When ZnHgO2(1 1 0) surface (I-42d) (8.8 Å thick) is calculated with GGA-PBEsol, the VBM depth below vacuum is 6.10 eV.
We ran r²SCAN on Cu2BaSe2(11-20) surface (P-3m1) (4.2 Å thick) and found that its VBM depth below vacuum is 3.35 eV.
When pyrite-type plumbic oxide(0 0 1) surface (5.4 Å thick) is calculated with r²SCAN, the VBM depth below vacuum is 7.69 eV.
We ran HISS on YSr2SbO6(11-20) surface (R-3) (5.9 Å thick) and found that its VBM depth below vacuum is 6.82 eV.
When CdAg2GeS4(1 0 0) surface (I-42m) (8.4 Å thick) is calculated with GGA-PBEsol, the VBM depth below vacuum is 5.88 eV.
When wurtzite boron monophosphide(10-10) surface (16.5 Å thick) is calculated with DFT-LDA, the VBM depth below vacuum is 5.10 eV.
We ran SCAN+rVV10 on the (001) surface of BaSiO3 (P212121) (18.7 Å film) and found that its VBM depth below vacuum is 5.19 eV.
When Zn2CdS3(1 0 0) surface (Imm2) (9.7 Å thick) is calculated with r²SCAN, the VBM depth below vacuum is 6.24 eV.
We ran r2SCAN+D3(BJ) on an isolated sheet of ScTeI (Pmmn) (3 ML) and found that its VBM depth below vacuum is 5.49 eV.
When AlIn4P4Sb(11-20) surface (Cm) (8.4 Å thick) is calculated with vdW-DF-cx, the VBM depth below vacuum is 5.14 eV.
When Ag5F4Br(1 0 0) surface (I4/m) (11.7 Å thick) is calculated with WC, the VBM depth below vacuum is 5.39 eV.
We ran HISS on MgBaH4(1 1 0) surface (Cmcm) (7.9 Å thick) and found that its VBM depth below vacuum is 4.29 eV.
We ran SOGGA on ZnYAsO(11-20) surface (R-3m) (7.8 Å thick) and found that its VBM depth below vacuum is 4.11 eV.
When SnPb3S4(0 1 0) surface (P2_1/m) (10.3 Å thick) is calculated with HSEsol, the VBM depth below vacuum is 4.91 eV.
We ran DFT-LDA on an isolated sheet of CoAsO4 (C2/m) (1 layer thick) and found that its VBM depth below vacuum is 7.45 eV.
We ran GGA-PBEsol on CuRb2Cl2Br2(0 0 1) surface (Cmce) (3.6 Å thick) and found that its VBM depth below vacuum is 5.57 eV.